First-principles data

Compound  Symmetry  Case  Functional  Remark  Result
Hf5NbB4  P4/m  -  DFT-r2SCAN  -  near-Fermi-level density of states (DOS, window half-width ≈ 0.4 eV) 0.705 states/eV per atom; excess enthalpy over a mechanical mixture of P4/mbm Nb3B2 and P4/mbm Hf3B2 -11.05 meV per atom
La3Ir2  R-3  Y_La (14-fold site), 1 of 18 replaced  DFT-r2SCAN  -  near-Fermi-level density of states (DOS, window half-width ≈ 0.4 eV) 0.766 states/eV per atom
RhZn2Al6  P31m  Zn_Al× (13-fold site), 27 atoms per supercell  OFR2  -  near-Fermi-level density of states (DOS, window half-width ≈ 0.4 eV) 0.354 states/eV per atom
ZrTiTa2Si8  Pmm2  -  r²SCAN-L  -  near-Fermi-level density of states (DOS, window half-width ≈ 0.4 eV) 0.396 states/eV per atom
Mo2GaB  P6_3/mmc  v_Mo×, 32 atoms per supercell  DFT-r2SCAN  -  near-Fermi-level density of states (DOS, window half-width ≈ 0.4 eV) 0.410 states/eV per atom
Al3In2GaN2As4  Cm  -  DFT-r2SCAN  -  near-Fermi-level density of states (DOS, window half-width ≈ 0.4 eV) 0.146 states/eV per atom
Re2WNi12  I4/m  -  r²SCAN+rVV10  -  near-Fermi-level density of states (DOS, window half-width ≈ 0.4 eV) 0.873 states/eV per atom; excess enthalpy over a mechanical mixture of I4/m ReNi4 and I4/m WNi4 -2.503 meV per atom
CaC2-type yttrium dicarbide  -  -  DFT-PBEsol  -  near-Fermi-level density of states (DOS, window half-width ≈ 0.4 eV) 0.251 states/eV per atom
Pt3Cu2Al3  P4mm  H_i×, 32 atoms per supercell  r²SCAN+SOC  -  near-Fermi-level density of states (DOS, window half-width ≈ 0.4 eV) 0.344 states/eV per atom
Ba2AgZn4Ge3  P-4m2  In_Ag, 1 of 4 replaced  HSEsol  -  near-Fermi-level density of states (DOS, window half-width ≈ 0.4 eV) 0.241 states/eV per atom
Ca4Y3ScTe8  R-3m  Ta substituting for Y, 1 in 6  mBEEF  -  near-Fermi-level density of states (DOS, window half-width ≈ 0.4 eV) 0.368 states/eV per atom
Ag5Al3  P-4m2  neutral Ag vacancy (site 3 of 4), 32-atom cell  DFT-PBEsol  -  near-Fermi-level density of states (DOS, window half-width ≈ 0.4 eV) 0.284 states/eV per atom
HfFe4Ni  F-43m  -  DFT-HSE06  -  near-Fermi-level density of states (DOS, window half-width ≈ 0.4 eV) 0.568 states/eV per atom; near-E_F spin polarization -41.53 %; largest single-site spin moment (m_max) 2.933 μ_B; excess enthalpy over a mechanical mixture of F-43m HfFe5 and F-43m HfNi5 152.4 meV per atom
Ge3C2  Imm2  -  DFT (LDA)  -  near-Fermi-level density of states (DOS, window half-width ≈ 0.4 eV) 0.070 states/eV per atom
WRu2  C2/c  -  HISS  -  near-Fermi-level density of states (DOS, window half-width ≈ 0.4 eV) 0.476 states/eV per atom
Pt2GeSn  Pmmn  v_Pt×, 32 atoms per supercell  DFT-PBEsol  -  near-Fermi-level density of states (DOS, window half-width ≈ 0.4 eV) 0.391 states/eV per atom
Ba3La6CoCu2  P-31m  -  DFT-r2SCAN  -  near-Fermi-level density of states (DOS, window half-width ≈ 0.4 eV) 1.516 states/eV per atom; largest normal-mode wavenumber at the simulation cell's Brillouin-zone center 137.5 1/cm
TaWO4  Cm  -  rVV10  doubtful: the average over energy may be far from the value at the Fermi level itself, and can even change the other way  near-Fermi-level density of states (DOS, window half-width ≈ 0.4 eV) 0.419 states/eV per atom
Nb3B4  C2/m  Ag_Nb (12-fold site), 1 of 15 replaced  DFT-PBEsol  -  near-Fermi-level density of states (DOS, window half-width ≈ 0.4 eV) 0.244 states/eV per atom
Li2Tl  Cmcm  In_Tl, 1 of 12 replaced  r²SCAN+rVV10  -  near-Fermi-level density of states (DOS, window half-width ≈ 0.4 eV) 0.273 states/eV per atom
Cu2Al5  R-3m  -  DFT-r2SCAN  -  near-Fermi-level density of states (DOS, window half-width ≈ 0.4 eV) 0.326 states/eV per atom
BaSr8Ca4  I4/m  -  r²SCAN+SOC  -  near-Fermi-level density of states (DOS, window half-width ≈ 0.4 eV) 1.225 states/eV per atom
Au7Cu2  P-62m  -  BEEF-vdW  doubtful  near-Fermi-level density of states (DOS, window half-width ≈ 0.4 eV) 0.319 states/eV per atom
Hf4N5  I4/m  -  DFT-HSE06  -  near-Fermi-level density of states (DOS, window half-width ≈ 0.4 eV) 0.154 states/eV per atom